crystal, space group, system, method, remark, result, observed
WMoTe4, -, "Br on the Te site (next to 2 Mo and 1 W) in a sheet, 12.5% Br", DFT (r2SCAN), doubtful, work function Φ 4.1 eV, -
AgAl5, C2/m, "Zn on the Ag site, 1 in 6", DFT (r2SCAN), -, ΔE_sub 0.2 eV, -
C, R-3m, -, optB86b-vdW, without LO-TO splitting, highest Γ-point phonon frequency 1574 cm⁻¹, "C (diamond, Fd-3m): highest zone-centre phonon 1332 cm⁻¹ (single crystal, Raman)"
GeSi3, Pmma, -, DFT (LDA), -, computed E_g (direct) 0.562 eV, -